Calculated properties

| Formula | Space group | Case | Functional | Remark | Zero phonon line (hole capture at charge +1) [eV] | Relaxation energy (hole capture at charge +1) [eV] | Mean phonon energy (hole capture at charge +1) [meV] | Lower bound on the Huang Rhys factor (hole capture at charge +1) | Classical barrier to nonradiative capture (hole capture at charge +1) [eV] | Emission peak if radiative (hole capture at charge +1) [eV] |
|---|---|---|---|---|---|---|---|---|---|---|
| 4H-CSi | P6_3mc | barium-for-carbon substitution, Wyck. 2b, frac. coords. 1/3 2/3 0.44 | r²SCAN with HSE06 band edges | further charges may be stable | 1.95 | 0.22 | 79 | 2.8 | 3.29 | 1.72 |